Computed values

Q: What does PET-OMat-S (machine-learned potential) give for a neutral Se vacancy in Mn2TeSe [R-3m] (28-atom cell, from the pure elements)?
A: The formation enthalpy is 2.6 eV.

Task: estimate the DFT-PBEsol result for the TiWRh2(110) surface [No. 123] (3.9 Å film).
Answer: surface energy γ 2.6 J m-2